MACE-MPA-0 (machine-learned potential) gives PtZn2Ge (P63/mmc) a shear modulus (Hill average) of 23.56 GPa, a Young's modulus (Hill average) of 66.22 GPa, an elastic constant C11 of 149.4 GPa, an elastic constant C12 of 127.7 GPa, an elastic constant C13 of 71.35 GPa and an elastic constant C33 of 211.5 GPa.